{"compound": "P-31m Ta2N(10-10) on P63/mcm Ti5Si3(10-10)", "method": "r²SCAN+rVV10", "ideal work of separation (W_sep) [J m⁻²]": 4.69, "shortest interatomic distance across the interface [Å]": 2.05, "contact potential across the interface [eV]": 0.602}
{"compound": "Ni₃P(100) (I4̄)/Li₃TaO₄(001) (C2/c), lattice match 2", "method": "r²SCAN+rVV10", "remark": "this method failed a lab check: work of separation", "ideal work of separation (W_sep) [J m⁻²]": 1.31}
{"compound": "Ta(100) (Im3̄m)/Hf₅Te₄(110) (I4/m)", "method": "r²SCAN+rVV10", "ideal work of separation (W_sep) [J m⁻²]": 2.09, "shortest interatomic distance across the interface [Å]": 2.72, "contact potential across the interface [eV]": 0.290}
{"compound": "Ta₃B₂(100) (P4/mbm)/LaSeF(101̄0) (P6₃/mmc)", "method": "r²SCAN+rVV10", "remark": "this method failed a lab check: work of separation", "ideal work of separation (W_sep) [J m⁻²]": 1.10}
{"compound": "PrCd(100) (Pm3̄m)/Ir₃Ge₇(100) (Im3̄m)", "method": "r²SCAN+rVV10", "ideal work of separation (W_sep) [J m⁻²]": 2.92, "shortest interatomic distance across the interface [Å]": 2.80, "contact potential across the interface [eV]": -1.87}
{"compound": "Ti₂InN(0001) (P6₃/mmc)/La₂O₃(0001) (P3̄m1)", "method": "r²SCAN+rVV10", "remark": "this method failed a lab check: work of separation", "ideal work of separation (W_sep) [J m⁻²]": 2.24}
{"compound": "P4/mmm FePt(101) on P-3m1 CaCd2Sb2(0001)", "method": "r²SCAN+rVV10", "remark": "this method failed a lab check: work of separation", "ideal work of separation (W_sep) [J m⁻²]": 1.67}
{"compound": "ThN(111) (Fm3̄m)/NiS(112̄0) (R3m)", "method": "r²SCAN+rVV10", "ideal work of separation (W_sep) [J m⁻²]": 3.79, "shortest interatomic distance across the interface [Å]": 2.71, "contact potential across the interface [eV]": -1.95}
{"compound": "ZrGe₂(001) (Cmcm)/Ti₅Si₃(101̄0) (P6₃/mcm)", "method": "r²SCAN+rVV10", "ideal work of separation (W_sep) [J m⁻²]": 3.68, "shortest interatomic distance across the interface [Å]": 2.61, "contact potential across the interface [eV]": 0.582}
{"compound": "Ni₃B(001) (Pnma)/Cu(111) (Fm3̄m), lattice match 3", "method": "r²SCAN+rVV10", "ideal work of separation (W_sep) [J m⁻²]": 3.79, "shortest interatomic distance across the interface [Å]": 1.97, "contact potential across the interface [eV]": 0.209}
{"compound": "Au(001)/BaO(001) (rock salt structure) interface", "method": "r²SCAN+rVV10", "remark": "this method failed a lab check: a work of adhesion's change between two substrates", "separation work [J m⁻²]": 0.860, "W_ad (capped at 2γ_metal) [J m⁻²]": 0.856, "contact angle θ [deg]": 113}
{"compound": "TiAl(110) (P4/mmm)/Cu(111) (Fm3̄m), lattice match 4", "method": "r²SCAN+rVV10", "ideal work of separation (W_sep) [J m⁻²]": 3.17, "shortest interatomic distance across the interface [Å]": 2.36, "contact potential across the interface [eV]": -0.767}
{"compound": "ZrTe₂(0001) (P3̄m1)/LaFeO₃(110) (Pnma)", "method": "r²SCAN+rVV10", "remark": "this method failed a lab check: work of separation", "ideal work of separation (W_sep) [J m⁻²]": 0.315}
{"compound": "NbN(100) (Fm3̄m)/TaO₂(110) (P4₂/mnm)", "method": "r²SCAN+rVV10", "ideal work of separation (W_sep) [J m⁻²]": 1.71, "shortest interatomic distance across the interface [Å]": 2.03}
{"compound": "Fm-3m K2SnCl6(100) on R-3c Al2O3(01-12)", "method": "r²SCAN+rVV10", "ideal work of separation (W_sep) [J m⁻²]": 0.446, "shortest interatomic distance across the interface [Å]": 2.55, "dipole-induced potential shift at the interface [eV]": -2.95}
{"compound": "NdPdBi(110) (F4̄3m)/GaAs(110) (F4̄3m)", "method": "r²SCAN+rVV10", "ideal work of separation (W_sep) [J m⁻²]": 1.00, "shortest interatomic distance across the interface [Å]": 2.48, "dipole-induced potential shift at the interface [eV]": -1.24}